First-principles data

r2SCAN meta-GGA run on Ta₃MoSi₂ (tantalum molybdenum silicide) (space group Fmm2, orthorhombic), (110) slab, film thickness 8.7 Å finished: mean density of states in a window of roughly ±0.2 eV centred on EF = 0.591 states/eV per atom
r2SCAN meta-GGA run on ScZr₂N₃ (scandium zirconium nitride) (space group P-3m1, trigonal), (10-10) slab, film thickness 11.1 Å finished: mean density of states in a window of roughly ±0.2 eV centred on EF = 0.346 states/eV per atom
DFT (PBEsol) run on Ag7Cu3 (space group P4mm), (110) surface, 4.0 Å film finished: mean density of states in a window of roughly ±0.2 eV centred on EF = 0.337 states/eV per atom
DFT (PBEsol) run on Sr₂Pt₂Sn intermetallic (space group C2/c, monoclinic), (100) slab, film thickness 9.8 Å (remark: doubtful) finished: mean density of states in a window of roughly ±0.2 eV centred on EF = 0.387 states/eV per atom
r2SCAN meta-GGA run on ScNi2Cu4 (space group I4/mmm), (101) surface, 3.7 Å film finished: mean density of states in a window of roughly ±0.2 eV centred on EF = 0.555 states/eV per atom
r2SCAN meta-GGA run on AgCu (space group P4/mmm) finished: mean density of states in a window of roughly ±0.2 eV centred on EF = 0.272 states/eV per atom
DFT-LDA run on MnPt₂Al intermetallic, (110) slab, with a thickness of about 12 Å (remark: not the ground state) finished: mean density of states in a window of roughly ±0.2 eV centred on EF = 0.496 states/eV per atom, spin polarization ratio near the Fermi energy = -28.50 %, largest atomic spin magnetic moment = 4.240 μB
DFT-LDA run on Hf₂Au₃ intermetallic (space group P4/nmm, tetragonal) finished: mean density of states in a window of roughly ±0.2 eV centred on EF = 0.375 states/eV per atom
DFT (PBEsol) run on Au₂Al intermetallic (space group Cmc2₁, orthorhombic), (110) slab, film thickness 9.6 Å finished: mean density of states in a window of roughly ±0.2 eV centred on EF = 0.263 states/eV per atom
HISS run on Co₂Ni₃Al₂ intermetallic (space group C2/m, monoclinic) finished: mean density of states in a window of roughly ±0.2 eV centred on EF = 0.285 states/eV per atom, spin polarization ratio near the Fermi energy = -13.93 %
DFT (PBEsol) run on Ag₅Se₂S (space group Imm2, orthorhombic), (100) slab, film thickness 8.8 Å finished: mean density of states in a window of roughly ±0.2 eV centred on EF = 0.464 states/eV per atom
r2SCAN meta-GGA run on ScZrCu₄Ga₂ intermetallic (space group P-6m2, hexagonal), (11-20) slab, film thickness 6.2 Å finished: mean density of states in a window of roughly ±0.2 eV centred on EF = 0.621 states/eV per atom